{"compound": "HCl adsorbed on hydroxylated bixbyite In2O3(111) with 3.4 × 10¹⁴ bridging OH per cm²", "system": "coverage 0.56 per nm², reacted: split into Cl (on In) and H (on O), 1 Cl-H bond opened", "method": "rev-vdW-DF2//r2SCAN+rVV10", "remark": "not checked against measurements; other products may be lower", "reactive adsorption energy from the gas (negative if exothermic) [eV]": -1.73}